Calculated properties

Task: estimate the r²SCAN result for the recoil ejection of O from the surface of initially clean Cu(111) with 4.6 O atoms added per nm² (oxygen at the very top of the slab, attached through 3 O–Cu bonds, recoiling perpendicularly outward, 0 K, 0.66 nm² cell) (remark: this method missed its lab check on differences between elements' cohesive energies).
Answer: unrelaxed removal energy of neutral O (all atoms fixed) 4.77 eV